Simulation summary

Sc3Hf4N8 (C2/m) / r2SCAN meta-GGA / bulk elastic modulus 221 GPa
YSc2HfAs4 (P2/m) / r2SCAN meta-GGA / E_form -1.53 eV atom⁻¹
Sc2Fe2In (C2/m) / r2SCAN meta-GGA / unscreened free-electron (Drude) plasma energy 2.22 eV / minimum unscreened plasma energy over polarizations 1.91 eV / first (lowest) plasmon energy 13.43 eV / solar absorptance at zero transmittance 46 % / visible light transmittance of a 10 nm film 26 % / spectral width of the hyperbolic regime 0.00 eV
Sb2AsP (Cm) / r²SCAN+rVV10 / V/N 26.4 A^3/atom
Hf3TiC4 (Pm-3m) / r2SCAN meta-GGA / elastic stiffness C11 516 GPa / elastic stiffness C12 110 GPa / elastic stiffness C44 184 GPa
La2Ni3PtSi4 (P-4m2) / r2SCAN meta-GGA / dNN(Ni–Si) 2.36 Å / dNN(Pt–Si) 2.43 Å / dNN(La–Si) 3.14 Å
YZn11Ge (C2/m) / r2SCAN meta-GGA / bulk elastic modulus 87 GPa
C3H10N9NaO5 (Pc) / r²SCAN+rVV10 / number of 2p electrons per carbon atom in filled states 2.3 / centroid of the occupied C 2p PDOS (E_VBM = 0) -5.76 eV / number of 2p electrons per oxygen atom in filled states 4.9 / centroid of the occupied O 2p PDOS (E_VBM = 0) -3.59 eV / number of 2p electrons per nitrogen atom in filled states 3.2 / centroid of the occupied N 2p PDOS (E_VBM = 0) -4.20 eV
HfFePd6 (P4/mmm) / r2SCAN meta-GGA / dNN(Fe–Pd) 2.74 Å / minimum Pd–Pd interatomic distance 2.74 Å / dNN(Hf–Pd) 2.78 Å
Tl4WO5 (I4/m) / r2SCAN meta-GGA / formation energy relative to the convex hull 11 meV/atom / atomization energy per atom 4.48 eV atom⁻¹ / density 9.90 g/cm³ / E_form (SOC) -1.363 eV atom⁻¹
Zr5Te6 (P-3m1) / r²SCAN+rVV10 / Zr 4d partial density of states at the Fermi level per eV per Zr atom 0.85 / Te 5s partial density of states at the Fermi level per eV per Te atom 0.009 / Te 5p partial density of states at the Fermi level per eV per Te atom 0.11
CoPuBr6 (C2/m) / r²SCAN+U+rVV10 / electron density-of-states effective mass 16 m_0 / effective density of states in the conduction band at 300 K 1.6e+21 cm⁻³ / gap to the next-higher conduction band in the same spin channel 0.30 eV / hole eff. mass 4.4 m_0 / hole density-of-states effective mass 6.7 m_0 / effective DOS Nv (T = 300 K) 4.4e+20 cm⁻³
Ir2CrGa (I4/mmm) / r2SCAN meta-GGA / principal component of the electric field gradient at the chromium site -1.53 ×10²¹ V/m² / EFG asymmetry (Cr) 0.00 / magnitude of e²qQ/h at the Cr site 5.56 MHz / highest Cr NQR frequency 2.78 MHz / principal component of the electric field gradient at the gallium site -0.75 ×10²¹ V/m² / EFG asymmetry (Ga) 0.00
Ba(O2)F3 (P-1) / r²SCAN+rVV10 / shear elastic modulus 8.6 GPa / Young modulus 22.3 GPa / Poisson's coefficient ν 0.30 / density 3.76 g/cm³ / B 12.7 GPa / elastic anisotropy (universal index) 7.7
Mn2O3F (Amm2) / r²SCAN+U / principal component of the electric field gradient at the fluorine site -11.2 ×10²¹ V/m² / EFG asymmetry (F) 0.17
Cs3Nb2Se11 (P2_1/c) / r²SCAN+rVV10 / formation energy relative to the convex hull 0.0 meV/atom / atomization energy per atom 3.78 eV atom⁻¹ / density 4.61 g/cm³
Sr10Cu5WMo4O30 (C2/m) / r²SCAN+U / modulus of the Cu atomic spin moment with SO coupling 0.72 μ_B
HoIrGe (Pnma) / r2SCAN meta-GGA / number of 4p electrons per germanium atom in filled states 2.9 / mean energy of the filled germanium 4p states measured from the Fermi level -3.67 eV
Ta4AlGeC2 (P-6m2) / r2SCAN meta-GGA / DOS(EF) (with SOC) 0.34 per eV per atom
RbLiSiF6 (P312) / r²SCAN + spin-orbit coupling / valence-band spin splitting 2 meV / spin-orbit-induced spin splitting in the conduction band 0.00 meV
ScP (P6_3/mmc) / r2SCAN meta-GGA / mean Bader atomic volume of scandium 10.6 Å3 / mean Bader atomic volume of phosphorus 27.7 Å3
Pd5AgAu6 (Cmmm) / r2SCAN meta-GGA / dNN(Pd–Au) 2.82 Å / dNN(Ag–Au) 2.86 Å
ZrCr3Ge2 (P6_3/mmc) / r2SCAN meta-GGA / ε2 at 0.5 eV excluding the intraband (Drude) term 27 / ε2 at 0.75 eV excluding the intraband (Drude) term 27 / ε2 at 1 eV excluding the intraband (Drude) term 35 / ε2 at 1.25 eV excluding the intraband (Drude) term 32 / ε2 at 1.5 eV excluding the intraband (Drude) term 28 / ε2 at 2 eV excluding the intraband (Drude) term 25
Zr6PtC4 (Cmcm) / r2SCAN meta-GGA / L* 70 / a* value 2 / CIE b* -1 / C* (CIELAB color) 2